Formula	Space group	Case	Theory	Remark	Q (V_Ta mechanism, equilibrium, Ta-rich, from the most stable site) [eV]	Equilibrium activation energy for diffusion by the Ta vacancy mechanism, relative to its most stable site (N-rich limit) [eV]
trigonal NTa2	P-31m, no. 162	Cu dissolved, rich limits from the elemental reference phases or the onset of spontaneous vacancy formation, neglecting secondary compound phases	PBEsol on r2SCAN geometries	the same calculation in r2SCAN missed its lab check	5.92	4.33